## trigonal Al$_2$CS [P3m1]
GW (G0W0 from PBE) results
calculated bandgap energy: 2.4 eV

## NaBiSe2 [R3m]
rSCAN results
calculated bandgap energy: 1.5 eV